Calculated properties

| formula | symmetry | case | theory | result |
|---|---|---|---|---|
| Ga₄ZnSr₂Ge₃ | P4̄m2 | Ge_Ga× (site 1 of 3), 40-atom cell, from the pure elements | r2SCAN meta-GGA | formation energy 0.6 eV |
| GaInAsSb(110) surface | P222₁ | 17.3 Å film | r2SCAN meta-GGA | ionization energy 4.8 eV |